Simulation summary

amorphous In-Ga oxide (In:Ga = 2:1), O atom (bonded to 2 In and 1 Ga; 2.57 Å from the defect) at an O vacancy holding two H (charge 0; as two H on metals; the missing O was bonded to 3 In and 1 Ga; nearest metals Ga at 1.9 Å, In at 2.2 Å, In at 2.3 Å, In at 2.5 Å and In at 3.4 Å); HSE06 on r²SCAN geometries (remark: such values missed their lab check; a learned potential made the glass); ¹⁷O quadrupole coupling constant (C_Q): 5.80 MHz
As-doped 2H-WS2 (P63/mmc) with 1% of S sites substituted (3.7×10²⁰ cm⁻³), bulk layered crystal, periodic array of neutral dopants, at the undoped r2SCAN+rVV10 lattice, no spin-orbit coupling; LAK on r²SCAN+rVV10 geometries (remark: the same calculation in HSE06 missed its lab check); hole optical effective mass: 0.708 m0; unscreened plasma frequency: 0.846 eV
free-standing (101) slab of polar orthorhombic (Pca21) ZrO2 with 8 cation layers, polar axis c, with 1 × (Cl⁻ added on the positive face and H⁺ added on the negative face) per 37 Å² cell; HSE06 on r²SCAN+rVV10 geometries (remark: not checked against measurements; sensitive to the arrangement of H; the k-mesh can miss a band edge); ionization energy (IE) of the surface toward which the polarization points: 7.90 eV; ionization energy of the negative polar surface: 6.67 eV; depth of the conduction band minimum below the vacuum level of the positive polar face: 2.86 eV; electron affinity (EA) on the face with negative polarisation charge: 1.63 eV; calculated VBM–CBM gap (counting any surface states): 5.04 eV
OH-terminated amorphous HfO2 (6.7 OH nm⁻²), N atom (in C6H18HfN3; bonded to 2 C and Hf, and to Hf of the surface) of the adsorbed product of the step O-H* + Hf(NMe2)4 → O-Hf(NMe2)3* + HNMe2, coverage 0.84 per nm²; HSE06 ΔSCF on r²SCAN+rVV10 geometries (remark: its lab check passed, but had no case like this; one small patch, and a learned potential made the glass; the product may have lower forms); binding energy Eb of the nitrogen 1s level with respect to the vacuum level of the surface without adsorbates (calibrated to one measured line): 402.46 eV
bilayer ZrSe2 in antiparallel alignment as it slides from the AbC AcB to the AbC BaC configuration, under a vertical pressure of 1 GPa, sites lettered from the bottom, anions in capitals; r²SCAN+rVV10 (remark: this method missed its lab check); width of a shear domain wall in the Frenkel–Kontorova model: 3.76 nm
first transition state in the aqueous oxidation of the Si-Si bond of Si(SiH3)F2-SiH3 (a cluster model of silicon) by peracetic acid, 3 further explicit waters, etchant at 1 mol/L, multistep oxidation; at this point: Si-O forms and H transfer; B3LYP-D4/C-PCM; Si-Si bond distance (bond to the leaving group): 2.349 Å; modulus of the imaginary frequency ωi: 291 cm-1; Si···O distance for the bond being formed: 2.144 Å; forming bond–leaving group bond angle: 84 degrees
beta-N4Si3, rhodium in an interstitial position, net spin 1 μB at charge +2 and 2 μB at charge +1; HISS (remark: a lower electronic state was found; such values missed their lab check); full width at half maximum of the emission band at 0 K for electron capture at charge +2: 0.65 eV
Si dangling bond (backed by three C) with N in place of the Si near the interface of Al2O3 on 4H-SiC(0001), 0.9 Å into the 4H-SiC from interface 1, the Si face, (0001), of 4H-SiC against Al2O3; HISS (remark: one site in one model; shallow levels aren't counted); trap charge state in equilibrium with EF at Ev of 4H-SiC: 1 e; q at EF = E_CBM (4H-SiC): -2 e